DFT results

Crystal & Case & Functional & Remark & Attacked-Mg Bader charge [e] & q_Bader(leaving O) [e] & Partial charge (Bader) on the attacking H of the molecule [e] & Atoms-in-molecules (AIM) net charge of the transferred hydrogen [e] \\
\hline
glassy MgSiO3 & reaction Mg-O + H2 → Mg-H + H-O of one molecule with one Mg-O bond, at one 1.91 Å bond picked for a low transition state, with the attacked Mg bonded to 5 O, and the leaving O to 1 Si and 2 Mg at angles of 88° and 170° to the bond, with the molecule beside it, before it reacts & r2SCAN+rVV10 & a learned potential made the glass; other bonds change too & 1.73 & -1.64 & -0.05 & 0.04 \\